Computed values

At the r2SCAN level, AlIrF6 [R-3] (at 300 K) shows a lattice thermal conductivity of 19 W/(m K), an isotopically pure lattice thermal conductivity of 19 W/(m K), a lattice thermal conductivity in 100 nm grains of 11 W/(m K), a lattice thermal diffusivity of 6.6 mm²/s, an isochoric heat capacity of 2.83 MJ/(m³ K) and a heat capacity weighted anharmonic linewidth percent of frequency of 1.4.

At the r2SCAN level, orthorhombic Ca3AsN (at 300 K) shows a lattice thermal conductivity of 2.4 W/(m K), an isotopically pure lattice thermal conductivity of 2.4 W/(m K), a lattice thermal conductivity in 100 nm grains of 2.1 W/(m K), a lattice thermal diffusivity of 1.3 mm²/s, an isochoric heat capacity of 1.75 MJ/(m³ K) and a heat capacity weighted anharmonic linewidth percent of frequency of 2.8.

At the r2SCAN level, tetragonal spinel lithium zinc niobate (at 300 K) shows a lattice thermal conductivity of 5.1 W/(m K), an isotopically pure lattice thermal conductivity of 5.1 W/(m K), a lattice thermal conductivity in 100 nm grains of 3.1 W/(m K), a lattice thermal diffusivity of 1.8 mm²/s, an isochoric heat capacity of 2.87 MJ/(m³ K) and a heat capacity weighted anharmonic linewidth percent of frequency of 3.5.

At the r2SCAN level, cubic ordered Ga0.75Al0.25P [P-43m, no. 215] (at 600 K) shows a lattice thermal conductivity of 25 W/(m K), an isotopically pure lattice thermal conductivity of 25 W/(m K), a lattice thermal conductivity in 100 nm grains of 8.4 W/(m K), a lattice thermal diffusivity of 13 mm²/s, an isochoric heat capacity of 1.96 MJ/(m³ K) and a heat capacity weighted anharmonic linewidth percent of frequency of 1.3.